DFT results

Experimentally, Yb on Si (amorphous) has a Schottky barrier for holes of 0.97 eV (film, hydrogenated a-Si:H, slightly B-doped p-type, approximate value, diode quality factor 1.32). With r2SCAN with HSE06 band edges, we obtain for Yb in contact with Si(110) an n-SBH of 0.45 eV and a p-SBH of 0.67 eV.
With a dielectric-dependent hybrid+SOC, we obtain for the SrGe0.5Ti0.5O3–LaSc0.25Ga0.75O3 heterointerface, pseudomorphic on SrGe0.5Ti0.5O3(001) (remark: this method failed a lab check: barrier for electrons) a conduction band offset ΔE_c (positive if lower in SrGe0.5Ti0.5O3) of 1.818 eV.
With r2SCAN+rVV10, we obtain for Fd-3m MgAl2O4(110) on Pm-3m FeCo(110) (remark: this method missed its lab check) an out-of-plane optical permittivity ε_∞,⊥ of the film of 2.94.
Calculations on a-Al2O3 covered by largely disordered AlCd, interfacial oxygen 2 nm⁻² with r²SCAN (remark: a learned potential made the glass; this method failed its lab check) yield an effective gate work function φ_m,eff of 3.793 eV.
Calculations on Ti3AlC2 on diamond(110) with r2SCAN with HSE06 band edges (remark: this method failed its lab check) yield an n-SBH of 4.50 eV and a p-SBH of 0.80 eV.
Calculations on Ba2ZrO4(001) [I4/mmm] on a Ca2ZnN2(001) [I4/mmm] substrate with r2SCAN+rVV10 with HSE06 band edges yield a valence band offset ΔE_v (positive if lower in Ca2ZnN2) of -2.49 eV and a conduction band offset ΔE_c (positive if lower in Ca2ZnN2) of 0.52 eV.
Calculations on Sn in place of Si at the interface of WSi2(110) on Si(111) (1.95×10¹⁴ per cm²) with HSE (remark: an idealized interface; the same calculation in r2SCAN failed its lab check) yield an electron injection barrier at the contact of 0.28 eV and a hole barrier height of 0.88 eV.
With r²SCAN, we obtain for crystalline Ta3WN4 on amorphous HfO2 (remark: a learned potential made the glass; this method failed its lab check) an effective gate work function φ_m,eff of 4.441 eV.
With r2SCAN+rVV10, we obtain for RbDyS2(10-14) [R-3m] covered by K2Se3(110) [Cmc21] a W_sep of 0.29 J/m², a closest atomic contact across the interface of 2.97 Å and an interfacial dipole energy of -0.09 eV.
Calculations on the single-layer MoS2–a-Si0.7Be0.3O1.7 interface with dielectric-dependent PBE0 (remark: a learned potential made the glass; this method failed its lab check) yield a calculated dielectric film band gap (E_g) of 9.046 eV.
With r2SCAN with HSE06 band edges, we obtain for Hf2Ga3 in contact with GaN(0001) (remark: this method failed its lab check) an n-SBH of -0.12 eV and a p-SBH of 3.27 eV.
With r2SCAN+rVV10, we obtain for PdTe(10-10) [P63/mmc] covered by Zr3AlN(001) [Cmcm] a W_sep of 2.75 J/m², a closest atomic contact across the interface of 2.48 Å and a contact potential of -1.06 eV.
Calculations on Si(111) [Fd-3m] on a Cu2MgSiSe4(010) [Pmn21] substrate with r2SCAN+rVV10 with HSE06 band edges yield a valence band offset ΔE_v (positive if lower in Cu2MgSiSe4) of 0.88 eV and a conduction band offset ΔE_c (positive if lower in Cu2MgSiSe4) of -0.12 eV.
With r2SCAN+rVV10, we obtain for Tl(0001) bonded to Ta-terminated Ta2B(001) (CuAl2 type) a W_sep of 2.12 J/m², a work of adhesion (limited to the metal's work of cohesion) of 0.94 J/m², a wetting angle of 0 degrees and an interfacial spacing d of 2.62 Å.
Calculations on NiAl(110) on CaZrO3(001) (orthorhombic perovskite structure) with r2SCAN+rVV10 (remark: this method failed a lab check: a work of adhesion's change between two substrates) yield a W_sep of 1.40 J/m², a work of adhesion (limited to the metal's work of cohesion) of 1.40 J/m² and a wetting angle of 107 degrees.
With r2SCAN+rVV10, we obtain for ZnTe(110) [F-43m] covered by Ca2Si(011) [Pnma] a W_sep of 1.30 J/m², a closest atomic contact across the interface of 2.28 Å and an interfacial dipole energy of -2.18 eV.
Calculations on the Ge0.375Si0.625–Ge0.125Si0.875 heterointerface, pseudomorphic on Si(110) with HSE06+SOC yield a conduction band offset ΔE_c (positive if lower in Ge0.375Si0.625) of -0.049 eV, a valence band offset ΔE_v (positive if lower in Ge0.125Si0.875) of 0.270 eV, a calculated energy gap of Ge0.375Si0.625 of 0.795 eV and a calculated energy gap of Ge0.125Si0.875 of 1.016 eV.
With r²SCAN, we obtain for a-HfO2 covered by crystalline Ti3YN4, interfacial oxygen 4.5 nm⁻² (remark: a learned potential made the glass; this method failed its lab check) an effective gate work function φ_m,eff of 4.534 eV.
Calculations on largely disordered NiTa on amorphous Al2O3 with 7 O/nm² between them with r²SCAN (remark: a learned potential made the glass; this method failed its lab check) yield an effective gate work function φ_m,eff of 4.274 eV.
Calculations on a-ZrO2 covered by Ni3Bi with r²SCAN (remark: a learned potential made the glass) yield a Φ_m,vac (separated metal slab) of 3.997 eV and an unrelaxed interfacial separation energy per unit area of 0.377 J/m².
Calculations on Fm-3m LaSe(100) on R-3m Sb2Te3(0001) with r2SCAN+rVV10 (remark: this method failed a lab check: work of separation) yield a W_sep of 0.78 J/m².
Calculations on amorphous Ti0.6Sr0.4O1.6 on GaN with dielectric-dependent PBE0 (remark: a learned potential made the glass) yield a calculated dielectric film band gap (E_g) of 5.615 eV.
Calculations on I-42d AgGaTe2(110) on I-42d CuInTe2(110) with r2SCAN+rVV10 (remark: not checked against measurements) yield a valence band offset ΔE_v (positive if lower in CuInTe2) of -0.27 eV and a conduction band offset ΔE_c (positive if lower in CuInTe2) of 0.06 eV.
With r2SCAN with HSE06 band edges, we obtain for Hf2Pd on AlN(10-10) (remark: this method failed its lab check) an n-SBH of 2.66 eV and a p-SBH of 2.95 eV.
With r2SCAN+rVV10, we obtain for Ag(001) bonded to NiGe(111) (MnP type) a W_sep of 1.84 J/m², a work of adhesion (limited to the metal's work of cohesion) of 1.84 J/m², a wetting angle of 65 degrees and an interfacial spacing d of 1.97 Å.
Calculations on a Mo5Si3(110) [I4/mcm] contact to BeO(11-20) [P63mc] with r2SCAN+rVV10 with HSE06 band edges (remark: this method failed a lab check: a barrier's change between two metals on one substrate) yield an n-SBH of 4.56 eV and a p-SBH of 5.04 eV.
Calculations on BN(0001) [P63/mmc] covered by AlGaN2(010) [Pmc21] [wurtzite (10-10)] with r2SCAN+rVV10 yield a W_sep of 0.33 J/m², a closest atomic contact across the interface of 1.78 Å and an interfacial dipole energy of 0.22 eV.
Calculations on a-HfSiO4 covered by crystalline CuNb, interfacial oxygen 4.5 nm⁻² with r²SCAN (remark: a learned potential made the glass; this method failed its lab check) yield an effective gate work function φ_m,eff of 4.614 eV.
With r2SCAN+rVV10 with HSE06 band edges, we obtain for the WSeTe/WSe2 vdW heterojunction (remark: this method failed a lab check: barrier for holes) a valence band offset ΔE_v (positive if lower in WSeTe) of -0.539 eV.
Calculations on Pm-3m YbIn(100) on Fm-3m LaS(100) with r2SCAN+rVV10 yield a W_sep of 1.18 J/m², a closest atomic contact across the interface of 2.84 Å and a contact potential of 2.00 eV.
With r2SCAN with hybrid band edges, we obtain for the SiGe3–a-Al0.6Ga0.4O1.5 interface (remark: a learned potential made the glass; this method failed its lab check) a conduction band offset ΔE_c (positive if lower in SiGe3) of 1.166 eV and a valence band offset ΔE_v (positive if lower in Al0.6Ga0.4O1.5) of 4.102 eV.
Calculations on Ba2BiSbO6(10-14) [R-3] covered by RaF2(110) [Fm-3m] with r2SCAN+rVV10 yield a W_sep of 0.59 J/m², a closest atomic contact across the interface of 2.69 Å and an interfacial dipole energy of -1.74 eV.